Simulation summary

compound, symmetry, functional, ΔEf [eV/atom]
Ti2W3Cu, C2, DFT-LDA, 0.21